Simulation summary

SrCa3Ge2 [Pmc21], (110) surface, 8.5 Å film
functional: HSE12s
remark: doubtful: it includes the strain energy of another functional's geometry
E_surf: 0.74 J m⁻²

MnFeS3(010) [P21/m], slab thickness = 6.5 Å
functional: PBEsol
remark: doubtful
E_surf: 0.73 J m⁻²